DFT results

Rh<sub>3</sub>Cu(10-11) surface (space group R-3m); r2SCAN meta-GGA; vacuum work function: 4.88 eV
Pd<sub>3</sub>C(10-10) surface (space group R-3c); r2SCAN meta-GGA; vacuum work function: 4.66 eV
Tb<sub>2</sub>RhIr(331) surface (space group Fm-3m); r2SCAN meta-GGA; vacuum work function: 3.39 eV
V5Ge3C (space group P63/mcm), (11-22) surface; r2SCAN meta-GGA; vacuum work function: 4.38 eV
Ta<sub>3</sub>W<sub>2</sub>(001) surface (space group I4/mmm); r2SCAN+rVV10; vacuum work function: 4.09 eV
TmCoSi2 (space group Cmcm), (001) surface, no spin; r2SCAN meta-GGA; vacuum work function: 4.22 eV
La<sub>3</sub>IrSn(101) surface (space group Pnma); r2SCAN meta-GGA; vacuum work function: 2.48 eV
Ti<sub>3</sub>P(100) surface (space group P4<sub>2</sub>/n); r2SCAN meta-GGA; vacuum work function: 3.55 eV